DFT results

Calculations on the band of the antisymmetric Si-O stretch of O bonded to two Si (one mode per cell) at the reacting site before the step O-SiMe3* + BCl3 → O-BCl2* + SiMe3Cl (earlier: SiMe3(NMe2) binds at O-H and loses NMe2 as HNMe2) on α-cristobalite SiO$_{2}$(101) with a single-silanol density of 4.9 nm⁻² (1.6 nm² per periodic cell) with r2SCAN+rVV10 yield a mean internuclear distance r of the bonds taking part in the stretch of 1.626 Å and an interatomic force constant along the bond axis, from the Cartesian Hessian of 25.6 eV/Å².
With r2SCAN+rVV10, we obtain for the reaction HI(g) → I(surface) + 1/2 H2(g) on initially unpassivated gold (100) surface with iodine adsorbed to an areal density of 5.9 atoms/nm² (1.34 nm² slab cell) (remark: this method missed its lab check) an average reaction energy from zero to this coverage of -1.40 eV.
With r²SCAN, we obtain for S on Si's site next to Se on Si's site in diamond cubic Si (Fd-3m) (in its lowest form at each charge) a minimum principal component of the elastic dipole tensor for q = 0 (positive = expansive) of 0.2 eV, a median of the three elastic dipole tensor eigenvalues for the defect with charge 0 (positive when the crystal tends to expand) of 0.2 eV and an elastic dipole tensor, max. principal value (q = 0, > 0 for expansion) of 5.9 eV.
With HSE06, we obtain for the (Si$_{\mathrm{Hf}}$ + Sn$_{\mathrm{Hf}}$) complex in monoclinic hafnia (charge +1, spin 1/2, about C1 symmetry, nucleus: O with 1 Si at 1.67 Å and 2 Hf at 2.21 to 2.76 Å, 2.14 Å from the atom with the most spin) a ¹⁷O hyperfine coupling (A$_{xx}$ + A$_{yy}$ + A$_{zz}$)/3 of -64.8 MHz, an anisotropic part b of the ¹⁷O hyperfine interaction (A∥ = a$_{iso}$ + 2b) of -55.8 MHz, a ¹⁷O quadrupolar coupling constant C$_{Q}$ of 5.73 MHz, an EFG asymmetry parameter η of 0.18, an integrated spin magnetization in the atom's Voronoi volume of 0.332 electrons and a net s-electron spin within the atom's projector augmented-wave sphere of 0.010 electrons.
Calculations on the point defect V$_{\mathrm{Ga}}$ in zincblende gallium antimonide (ground-state configuration in each charge state) with r²SCAN (remark: the spin is unsure; not checked against measurements) yield an ε(−1/−2) − E$_{v}$ of 0.16 eV, a pressure coefficient of the (-1/-2) charge transition level with respect to the valence band edge of 4 meV/GPa and a ∂(E$_{CBM}$ − ε(-1/-2))/∂P of 138 meV/GPa.
With RPBE, we obtain for a single Pt adatom at a B step (with a triangular microfacet) of Ir(111) (remark: the same calculation in r2SCAN+rVV10 missed its lab check on barriers) an activation energy for adatom hopping on the upper terrace of 0.273 eV, a hop barrier for an adatom attached at the step's foot, moving along the step of 0.765 eV, an activation energy for hopping down over the step edge, starting at the upper edge of 0.389 eV, a ΔE$_{ES}$ for the hopping mechanism, E$_{TS}$(descent) − E$_{TS}$(terrace) of -0.105 eV, an activation energy for step descent via the exchange mechanism, starting at the upper edge of 1.049 eV and an Ehrlich-Schwoebel (ES) barrier, exchange mechanism, as descent saddle minus terrace saddle of 0.555 eV.
With r²SCAN, we obtain for a Zn atom (bonded to 4 O; 3.73 Å from the defect) at an O vacancy with one H 2.3 Å away (charge -1; as H on metal; the missing O was bonded to 2 Ga and 1 Zn; the metals nearest to the vacant site are Zn at 1.2 Å, Ga at 1.7 Å, Ga at 2.5 Å, Ga at 3.0 Å and Ga at 3.1 Å) in Ga-Zn-O in the amorphous phase (Ga:Zn at. ratio 2:1) (remark: such values missed their lab check; a learned potential made the glass; metals trap two of the electrons) a ⁶⁷Zn quadrupolar coupling constant C_Q of 24.3 MHz and an EFG asymmetry parameter η of 0.82.
With transition-state theory on RPBE with r2SCAN+rVV10's prefactor, we obtain for a tantalum adatom on niobium (110) (remark: the same calculation in r2SCAN+rVV10 missed its lab check on barriers) a surface-diffusion hop rate per path, lowest-barrier direction, 25 °C of 570000 s⁻¹, a surface-diffusion hop rate per path, lowest-barrier direction, 100 °C of 1.1e+07 s⁻¹, a surface-diffusion hop rate per path, lowest-barrier direction, 250 °C of 3.2e+08 s⁻¹ and a surface-diffusion hop rate per path, lowest-barrier direction, 400 °C of 2.1e+09 s⁻¹.
With r2SCAN+rVV10, we obtain for the band of the bend of OH bonded to three La (mixed with the antisymmetric La-O stretch of OH bonded to three La; the 6th highest in wavenumber of 6 such; 6 modes per cell) on hydroxylated hexagonal La$_{2}$O$_{3}$(0001) surface with 10.0 OH/nm² (1.2 nm² per periodic cell) (remark: not checked against measurements; one of several forms of this termination) an infrared band strength per cell for out-of-plane polarisation of 17 km/mol.
With LAK on r2SCAN geometries, we obtain for an O atom (bonded to 3 In and 1 Zn; 3.71 Å from the defect) at an O vacancy (charge 0; the missing O was bonded to 2 In and 1 Ga; nearest metals Ga at 1.5 Å, In at 1.6 Å, In at 2.3 Å, In at 3.2 Å and In at 3.5 Å) in non-crystalline In–Ga–Zn oxide with [In]:[Ga]:[Zn] = 10:1:1 (remark: such values missed their lab check; a learned potential made the glass) a ¹⁷O NMR quadrupolar coupling parameter C_Q of -4.19 MHz.
Calculations on a lone titanium (Ti) atom on free-standing pristine monolayer 1H-MoS$_{2}$, lattice stretched 4% in both in-plane directions with r2SCAN+rVV10 (remark: not checked against measurements; may not be converged; assumes that the spin changes freely) yield a trans-sheet penetration energy barrier measured from the deepest adsorption or binding site of 1.02 eV.
With PBEsol on HSE06 geometries, we obtain for the (B$_{\mathrm{Si}}$ + F$_{\mathrm{O}}$) complex in sinoite (disilicon dinitride oxide) (charge -1, spin 1/2, about C1 symmetry, nucleus: B with 3 N at 1.47 to 1.49 Å, part of the defect, 3.5 Å from the atom with the most spin) (remark: this charge is never the stable one) an a$_{iso}$(¹¹B) of -0.34 MHz, an axial part b of the boron-11 hyperfine tensor (where A∥ = a + 2b) of 1.16 MHz, a boron-11 quadrupole coupling constant (QCC) of 2.99 MHz and an integrated spin magnetization in the atom's Voronoi volume of 0.026 electrons.
With harmonic transition-state theory on optB88-vdW//rev-vdW-DF2, we obtain for the decomposition of CH$_{3}$CHCH$_{2}$* to CH$_{3}$CHCH* and H* on the Sc/Si-terminated (010) surface of ScSi indexed with c < a < b (remark: the same calculation in rev-vdW-DF2 missed its lab check on barriers) a decadic logarithm of the forward rate coefficient in s⁻¹ at 200 °C of 6.2, a decadic logarithm of the forward rate coefficient in s⁻¹ at 300 °C of 7.5, a decadic logarithm of the forward rate coefficient in s⁻¹ at 400 °C of 8.5, a log₁₀(k_−1/s⁻¹), reverse step, per site with θ = 1 for each reacting adsorbate, T = 300 °C of 5.4 and a log10 of the reactive sticking probability at 300 °C of -2.0.
Calculations on the reaction of NbI$_{5}$ with SiH$_{2}$Cl$_{2}$ to form Nb(SiHCl$_{2}$)I$_{4}$ and HI in the gas phase with ωB97M-V//ωB97X-D3(BJ) (remark: not checked against measurements) yield an enthalpy barrier at 298 K with respect to the free reactants on the singlet potential energy surface of 88.5 kJ/mol.
Calculations on N trapped at a vacancy of C in W2C (P-31m) (the lowest of the inequivalent C sites, N next to 6 W) with r²SCAN yield a q$_{Bader}$(N) of -1.68 e and a nitrogen atomic volume V from Bader partitioning of 8.5 Å3.
With r2SCAN+rVV10, we obtain for the ligand transfer O* + PCl3 → O-PCl2* + Cl*, which hands Cl to a top Al atom (originally bonded to 3 O) on adsorbate-free amorphous Al$_{2}$O$_{3}$ (1.11 nm² slab cell) (remark: not checked against measurements; one patch of a glass that a learned potential made) a pre-reaction adsorption energy, negative for a bound state of -0.80 eV, a reaction energy ΔE$_{r}$ from the isolated reactants to the product of -2.28 eV and a minimum ΔE$_{rxn}$ over the sites sampled (separated reactants → product) of -2.54 eV.
With HSE06 ΔSCF on r2SCAN+rVV10 geometries, we obtain for an I atom (bonded to 2 Zr of the surface) of reacted TiI4 (split into I3Ti (on O and Zr) and I (on Zr)) on bare m-ZrO$_{2}$($\bar{1}$11) surface (surface concentration Γ = 0.75 nm⁻²) (remark: not checked against measurements; other products may be lower) a core-level I 3d5/2 binding-energy shift (relative to I bonded to Ti in gaseous titanium tetraiodide) of -2.28 eV.
Calculations on Cd migration by the vacancy mechanism in NiAl (Pm-3m) (on Al's site, paired with a vacancy of Al, rich limits set by the pure elements or spontaneous vacancies, ignoring other compounds) with RPBE on r2SCAN geometries (remark: the same calculation in r2SCAN missed its lab check; an upper bound; diffusion in real samples may be far faster) yield an activation energy for diffusion including vacancy formation in the nickel-rich limit of 2.43 eV and an activation energy for diffusion including vacancy formation in the aluminum-rich limit of 3.47 eV.
With LC-ωPBE-D3(BJ)/SMD//B3LYP-D4, we obtain for the reaction of H$_{3}$PO$_{4}$ with Ga(NH$_{2}$)$_{2}$(NH$_{3}$)–NHGa(NH$_{2}$)$_{2}$(NH$_{3}$) (model compound for GaN) that cleaves the Ga–N linkage in aqueous solution (1 M etchant, 3 more waters treated explicitly, bond from the metal to the incoming group forms first) (remark: this method missed its lab check; includes the metal's uptake of water; the metal may hold too few waters; forms with a further bridge, which can be much lower, were left out) a relative Gibbs energy of the pre-reactive complex (25 °C, separated reactants as zero) of -253.5 kJ/mol, a G(TS1) − G(separated reactants) for Ga–O formation at 25 °C of -236.2 kJ/mol, a ΔG(INT) relative to isolated reactants (bond unbroken, new metal-bound group other than H₂O, T = 25 °C) of -286.1 kJ/mol, a G(TS2) − G(separated reactants) for the Ga–N bond-breaking step at 25 °C of -244.4 kJ/mol and a G(product complex) − G(separated reactants) at 25 °C of -285.4 kJ/mol.
Calculations on W on Hf's site next to a vacancy of O in HfZrO4 (Pc) (polar orthorhombic phase, Hf and Zr in alternate (001) planes, charge -1, spin 1/2, on the O site with 1 Hf and 2 Zr at a mean 2.11 Å, about C1 symmetry) with HSE06 (remark: this charge is never the stable one; the ground state is unsure) yield a combined contribution of all hafnium atoms to the net spin magnetisation of 0.01 electrons, a combined contribution of all oxygen atoms to the net spin magnetisation of 0.18 electrons, a combined contribution of all tungsten atoms to the net spin magnetisation of 0.84 electrons and a combined contribution of all zirconium atoms to the net spin magnetisation of -0.03 electrons.
With HSE06 at r2SCAN's lattice, we obtain for the (P$_{\mathrm{Si}}$ + P$_{\mathrm{Si}}$) complex in zircon-type hafnium orthosilicate (charge 0, C1 symmetry, local vibrational mode: the only one) (remark: its lab check passed, but had no case like this; the structure may be metastable in r2SCAN; may lie within the host's longitudinal optical band) a harmonic frequency of 1155 cm⁻¹.
With TASK on r2SCAN geometries, we obtain for zinc-doped BAs (F-43m) with a dopant concentration of 5.7×10²⁰ atoms/cm³ (1.56% of the boron replaced) (neutral dopants arranged periodically, fixed undoped r2SCAN cell, without spin-orbit interaction) (remark: the same calculation in HSE06 missed its lab check) an optical effective mass of the valence-band holes of 0.319 m0 and a Drude plasma frequency of 1.57 eV.
Calculations on Ca on Al's site next to Li on Al's site in wurtzite AlN (P63mc) (in its lowest form at each charge) with HSE06 (remark: the pair may not be bound; its two charges lie on unlike sites or axes; not checked against measurements) yield a defect level E(-2/-3) − E$_{v}$, hydrostatic strain with ΔV/V₀ = -1.5% of 2.639 eV, a defect level E(-2/-3) − E$_{v}$, hydrostatic strain with ΔV/V₀ = +1.5% of 2.606 eV, a thermodynamic transition level ε(-2/-3) relative to the valence band maximum under -2% biaxial strain in the (001) plane of 2.825 eV, a thermodynamic transition level ε(-2/-3) relative to the valence band maximum under +2% biaxial strain in the (001) plane of 2.392 eV, a CTL (-2/-3) from the valence band edge at -1% strain, [100] uniaxial loading, most favourable orientation of 2.669 eV and a CTL (-2/-3) from the valence band edge at +1% strain, [100] uniaxial loading, most favourable orientation of 2.581 eV.
Calculations on the Ruddlesden-Popper form of Ca$_{4}$Ti$_{3}$O$_{10}$ (epitaxial (001) film at 0% misfit strain, P21/c symmetry, axes referred to the undistorted Ruddlesden-Popper cell, a ≤ b) with LDA (remark: the same calculation in PBEsol on the r2SCAN+rVV10 structure missed its lab check; the Ruddlesden-Popper cell can't hold tilts that may lower it) yield an optical relative permittivity parallel to a of 5.73, a b-axis optical permittivity of 5.73 and a cc component of the high-frequency dielectric tensor ε$_{∞}$ of 5.53.
Calculations on the reaction Ge-S + H2 → Ge-H + H-S of one molecule with one Ge-S bond in glassy GeS$_{2}$ (one typical bond, r = 2.26 Å, θ(Ge–S–Ge) = 82°, nearest neighbors of attacked Ge: 4 S, of leaving S: 2 Ge) with rev-vdW-DF2 on r2SCAN+rVV10 geometries (remark: not checked against measurements; a learned potential made the glass) yield a relative energy ΔE of the reactant complex (free gas + empty glass = 0) of 0.23 eV.
Calculations on the reaction Sn(OH)2* + F* + H2O(g) → Sn(OH)3* + HF(g) at a top Sn atom (originally bonded to 6 F) on SnF4(001) (1.65 nm² cell) with r2SCAN+rVV10 (remark: not checked against measurements) yield a ΔE of ligand uptake of 0.01 eV.
Calculations on the fourth transition state in the aqueous cleavage of the Si-N bond of Si(NH$_{2}$)$_{2}$(OH)-NHSiH$_{3}$ (a cluster model of silicon nitride) by HF (2 further explicit waters, etchant at 1 mol/L, associative path; at this point: Si-F forms) with ωB97M-V/SMD//B3LYP-D4 yield a Wiberg bond index of the Si–N bond to the leaving group of 0.74, an IAO charge on the central Si atom of 1.81 e, a q$_{IAO}$(leaving N) of -1.20 e and a Wiberg bond order (WBO) of the forming silicon–fluorine bond of 0.10.
With r2SCAN+rVV10, we obtain for a polar Pca2_1 HfO$_{2}$(111) slab between the (0001) faces of two ruthenium electrodes shorted together (6 cation planes thick, hcp Ru strained to fit the film, abrupt single-domain model, polarization counted from cubic fluorite, with 1/2 F added for each outermost cation at its top interface, polarized away from the top interface, at the interface that the polarization points away from) (remark: not checked against measurements) a height of the first electrode layer above the film's outermost cations of 3.49 Å, a rumpling of the electrode's first atomic plane of 0.23 Å, an areal charge density σ of the nearer electrode half from Bader analysis of 3.39 e/nm², an average net Bader charge of the outermost F in the film of -0.75 e, an average net Bader charge of the outermost O in the film of -1.20 e and a maximum protrusion of film fluorine beyond the film's outermost cations of 1.65 Å.
Calculations on the Si$_{3}$H$_{8}$* → SiH$_{3}$SiH$_{2}$* + SiH$_{3}$* step on Si-terminated tetragonal-phase MoSi$_{2}$(112) at a CO pre-coverage of 9.7 nm⁻² (slab cell with a surface area of 1.24 nm²) with harmonic transition-state theory on optB88-vdW//rev-vdW-DF2 (remark: the same calculation in rev-vdW-DF2 missed its lab check on clean surfaces' barriers; the surface itself rearranges; the layer rearranges into a lower form than its reference; the layer has a lower arrangement that the search missed; counts from the reactant's rearranged layer; may include a further rebuilding of the surface; only an estimate, as no saddle converged) yield a decadic logarithm of the forward rate coefficient in s⁻¹ at 200 °C of -15.7, a decadic logarithm of the forward rate coefficient in s⁻¹ at 300 °C of -10.4 and a decadic logarithm of the forward rate coefficient in s⁻¹ at 400 °C of -6.7.
Calculations on the band of the rock of CH3 bonded to N (mixed with the antisymmetric deformation of CH3 bonded to N; the highest in wavenumber of 3 such; 3 modes per cell) at the reacting site after the step Ge-H* + Hf(NMe2)4 → Ge-Hf(NMe2)3* + HNMe2 on H–Ge(111) (one Ge–H bond per surface Ge) (1.2 nm² per periodic cell) with PBEsol (remark: not checked against measurements; the product may have lower forms) yield an infrared band strength per cell for out-of-plane polarisation of 15 km/mol.
With PBEsol on rescaled r2SCAN geometries, we obtain for a substrate-free layer, 0.75 nm thick, parallel to the (101) plane of copper dialuminide (No. 140) (atomic layers: 12, termination: Al on Cu (both surfaces), as-cut outer layer spacing: 0.34 Å, adsorbate: N (ordered, top surface), coverage: 4.3 atoms/nm²) (remark: not checked against measurements; partly reconstructed from the ideal cut) a nitrogen adsorption energy ΔE$_{ads}$ per adatom (referenced to ½ N$_{2}$, negative if favorable, without zero-point correction) of -0.69 eV.
Calculations on HfB2 (P6/mmm) (AlB2-type structure, in tension along [0001], other stresses relaxed) with RPBE yield a true axial stress σ$_{t}$ under 1% tensile strain of 3.82 GPa, a true axial stress σ$_{t}$ under 2.5% tensile strain of 9.27 GPa, a true axial stress σ$_{t}$ under 5% tensile strain of 17.7 GPa, a true axial stress σ$_{t}$ under 7.5% tensile strain of 24.9 GPa, a true axial stress σ$_{t}$ under 10% tensile strain of 31.2 GPa and a true axial stress σ$_{t}$ under 12.5% tensile strain of 36.5 GPa.